Calculated properties

According to r2SCAN on r2SCAN+rVV10 geometries, V-substituted 2H-MoS₂ (P63/mmc, 2% of Mo replaced, N_V = 3.7×10²⁰ cm⁻³) (bulk layered crystal, periodic array of neutral dopants, at the undoped r2SCAN+rVV10 lattice, no spin-orbit coupling) (remark: not checked against measurements) has a Fermi level below the valence band edge (undoped host with as many holes in jellium) of 0.240 eV.
At the HSE06 on r2SCAN+rVV10 geometries level, 2H-phase WS₂ (P63/mmc) with 12.5% substitution of V for W (dopant density 2.3×10²¹ cm⁻³) (bulk layered crystal, periodic array of neutral dopants, at the undoped r2SCAN+rVV10 lattice, no spin-orbit coupling) (remark: not checked against measurements) shows a Fermi level below the valence band edge (undoped host with as many holes in jellium) of 0.773 eV.